| crystal | system | functional | remark | result |
|---|---|---|---|---|
| indium zinc oxide (amorphous, 1 In per 3 Zn) | Zn atom (with a share of the trapped electrons; neighbours O at 1.98, 1.99 and 2.06 Å; nearest metal Zn at 2.51 Å; 1.91 Å from the defect) at an O vacancy (charge 0; the missing O was bonded to 4 Zn; nearest metals Zn at 1.5 Å, Zn at 1.9 Å, Zn at 2.2 Å, Zn at 2.3 Å and Zn at 3.3 Å) | LAK ΔSCF on r²SCAN geometries | not checked against measurements; a learned potential made the glass; includes a lasting rearrangement of the glass | Zn 2p core-level binding energy shift relative to the Zn average in the defect-free film -0.15 eV |
| β-N4Si3 | Ge incorporated on the N sublattice, N site with Si coordination number 3 and average bond distance 1.74 Å, supercell moment 1 μB for charge 0, 0 μB for charge -1, metastable atomic arrangement for charge 0 | HSE06 | one charge is never the lowest (negative U); it has rearranged away from the named sites; such energies were too low in their lab check | vertical optical emission energy, conduction band to defect, charge 0 before capture 1.94 eV; vertical photoionization energy for electron emission from charge state -1 4.38 eV; vertical optical emission energy, defect to valence band, charge -1 before capture 1.38 eV; vertical photoionization energy for hole emission from charge state 0 3.83 eV |